Calculated properties

Crystal & Symmetry & Functional & Remark & Result & expt. \\
\hline
NiGe(BO3)2 & R-3, #148 & HSE06 & the magnetic order is undecided & largest atomic moment 1.75 μB; magnetisation 0.27 T; lead of parallel spins over the best other order 0.0 meV per magnetic atom & - \\
CuZn(OH)3Cl & P21/m & r2SCAN+U+rVV10 & - & largest atomic moment 0.72 μB; magnetisation 0.00 T; lead of parallel spins over the best other order -1 meV per magnetic atom & - \\
MgZnNiMnTi4O12 & P1, #1 & r2SCAN+U & - & largest atomic moment 4.11 μB; magnetisation 0.00 T; lead of parallel spins over the best other order -2 meV per magnetic atom & - \\
Ni5MnO4(BO3)2 & Pmc2_1, #26 & r2SCAN+U & the magnetic order is undecided & largest atomic moment 3.27 μB; magnetisation 0.35 T; size of the spin polarisation at Fermi level 100 %; lead of parallel spins over the best other order -7 meV per magnetic atom & - \\
La11CeAu12Bi16 & P-4 & HSEsol & - & largest atomic moment 1.01 μB; magnetisation 0.01 T & - \\
Sr7Mn6O19 & C2/m, #12 & r2SCAN & - & largest atomic moment 2.36 μB; magnetisation 0.00 T; lead of parallel spins over the best other order -88 meV per magnetic atom & - \\
Sc6Rh5 & I4/mmm, #139 & r2SCAN & the magnetic order is undecided & largest atomic moment 0.34 μB; magnetisation 0.09 T; size of the spin polarisation at Fermi level 23 %; lead of parallel spins over the best other order 1 meV per magnetic atom & - \\
Fe7PdSe16 & R-3, #148 & r2SCAN & - & largest atomic moment 0.45 μB; magnetisation 0.05 T & - \\
UAs2 & P4/nmm, #129 & r2SCAN+rVV10 & - & largest atomic moment 1.87 μB; magnetisation 0.00 T; size of the spin polarisation at Fermi level 0.00 %; lead of parallel spins over the best other order -26 meV per magnetic atom & ordered moment 1.6 μB (for U, 4.2 K) \\
Mg8Sc15CrO32 & R-3m, #166 & PBE0 & the magnetic order is undecided & largest atomic moment 2.48 μB; magnetisation 0.05 T & - \\
Ti3Pd4 & Cmcm, #63 & r2SCAN & the magnetic order is undecided & largest atomic moment 0.84 μB; magnetisation 0.00 T; size of the spin polarisation at Fermi level 0.00 %; lead of parallel spins over the best other order -1 meV per magnetic atom & - \\
Sr2CuF6 & Cmce & r2SCAN+rVV10 & the magnetic order is undecided & largest atomic moment 0.76 μB; magnetisation 0.10 T; lead of parallel spins over the best other order 0.0 meV per magnetic atom & - \\
Co10AlB3 & Fm-3m, #225 & r2SCAN & - & largest atomic moment 1.73 μB; magnetisation 1.06 T; size of the spin polarisation at Fermi level 68 %; lead of parallel spins over the best other order 65 meV per magnetic atom & - \\
Ta2TeS3 & Imm2, #44 & r2SCAN & - & largest atomic moment 0.30 μB; magnetisation 0.00 T; size of the spin polarisation at Fermi level 0.00 %; lead of parallel spins over the best other order -42 meV per magnetic atom & - \\
MnAl3 & Cmcm, #63 & r2SCAN & - & largest atomic moment 2.49 μB; magnetisation 0.00 T; size of the spin polarisation at Fermi level 0.00 %; lead of parallel spins over the best other order -101 meV per magnetic atom & - \\
Ni5ZrO4(BO3)2 & Pnma, #62 & r2SCAN & - & largest atomic moment 1.64 μB; magnetisation 0.00 T; lead of parallel spins over the best other order -25 meV per magnetic atom & - \\
Na2Ni3O5 & P-1, #2 & r2SCAN+U & - & largest atomic moment 1.67 μB; magnetisation 0.00 T; lead of parallel spins over the best other order -42 meV per magnetic atom & - \\
orthorhombic CaMoO3 & - & r2SCAN & - & largest atomic moment 0.86 μB; magnetisation 0.00 T; size of the spin polarisation at Fermi level 0.00 %; lead of parallel spins over the best other order -90 meV per magnetic atom & - \\
EuMgPd & Pnma, #62 & r2SCAN+rVV10 & the magnetic order is undecided & largest atomic moment 6.81 μB; magnetisation 1.20 T; size of the spin polarisation at Fermi level 43 %; lead of parallel spins over the best other order 2 meV per magnetic atom & - \\
Zr35Ti36FeAl36 & R-3m, #166 & r2SCAN & the magnetic order is undecided & largest atomic moment 3.03 μB; magnetisation 0.01 T; size of the spin polarisation at Fermi level 0.00 % & - \\
Ca6Zn23 & Fm-3m & r2SCAN+rVV10 & the magnetic order is undecided & largest atomic moment 0.03 μB; magnetisation 0.02 T; size of the spin polarisation at Fermi level 4 % & - \\
TiIrGe & Ima2, #46 & r2SCAN & the magnetic order is undecided & largest atomic moment 0.60 μB; magnetisation 0.13 T; size of the spin polarisation at Fermi level 29 %; lead of parallel spins over the best other order 3 meV per magnetic atom & - \\
MgMn4O8 & P-1, #2 & HSE06 & - & largest atomic moment 3.27 μB; magnetisation 0.00 T; lead of parallel spins over the best other order -34 meV per magnetic atom & - \\
RbSr23Zr4O32 & Cmmm, #65 & r2SCAN0 & the magnetic order is undecided & largest atomic moment 0.48 μB; magnetisation 0.01 T & - \\
Ti3Nb13 & Pm-3m, #221 & r2SCAN & - & largest atomic moment 0.59 μB; magnetisation 0.14 T; size of the spin polarisation at Fermi level 5 %; lead of parallel spins over the best other order 5 meV per magnetic atom & - \\
Mn3N & P6_322, #182 & r2SCAN & - & largest atomic moment 3.14 μB; magnetisation 0.00 T; size of the spin polarisation at Fermi level 0.00 %; lead of parallel spins over the best other order -102 meV per magnetic atom & - \\
KNa2GdI6 & C2, #5 & r2SCAN+rVV10 & the magnetic order is undecided & largest atomic moment 7.01 μB; magnetisation 0.19 T; lead of parallel spins over the best other order 0.0 meV per magnetic atom & - \\
orthorhombic SrCuO2 & - & r2SCAN+U & - & largest atomic moment 0.58 μB; magnetisation 0.00 T; lead of parallel spins over the best other order -158 meV per magnetic atom & - \\
CuNi2O4 & I4_1/amd, #141 & r2SCAN & - & largest atomic moment 0.80 μB; magnetisation 0.17 T; size of the spin polarisation at Fermi level 100 % & - \\
MnCo4Ga5 & P4/mmm, #123 & r2SCAN & - & largest atomic moment 3.18 μB; magnetisation 0.00 T; size of the spin polarisation at Fermi level 0.00 %; lead of parallel spins over the best other order -8 meV per magnetic atom & - \\
VRuP2 & Pmc2_1, #26 & r2SCAN & - & largest atomic moment 0.65 μB; magnetisation 0.00 T; size of the spin polarisation at Fermi level 0.00 %; lead of parallel spins over the best other order -10 meV per magnetic atom & - \\
Sn7MoO16 & P-1, #2 & r2SCANh & - & largest atomic moment 1.11 μB; magnetisation 0.00 T; lead of parallel spins over the best other order -1 meV per magnetic atom & - \\